Simulation summary

DFT-r2SCAN predicts that S at the [001] Σ13 (320) symmetric tilt grain boundary in fcc Cu (areal solute density 1/0.69 nm⁻²) (remark: not checked against measurements) has a solute energy at the most stable free-surface site on either side of the fracture, relative to substitutional solution in bulk Cu (negative = segregates) of -2.68 eV.